formula & symmetry & functional & net magnetic moment μ [Bohr magnetons per atom] \\
\hline
Sc₂CoGa & Fm3̄m, cubic & r2SCAN & 0.0 \\
FeCoB₈ & P4̄m2, tetragonal & r2SCAN & 0.1 \\